According to r²SCAN shifted to the HSE06 gap+SOC, AuBiSeS (No. 160) has a calculated absorption onset energy minus bandgap of 0.74 eV, an optical absorption edge at 10 μm⁻¹ (direct transitions only) of 1.97 eV, an α at 589 nm (direct transitions only) of 20 per μm and a limiting efficiency of a 0.5-micrometre-thick solar cell based on the direct absorption spectrum of 12.2 %.